First-principles data

1,3-cyclohexadiene adsorbed on bare Cu(111), intact molecule, surface coverage 1.14 nm^-2 | rev-vdW-DF2 | shortest bond from adsorbate C to surface Cu 2.32 Å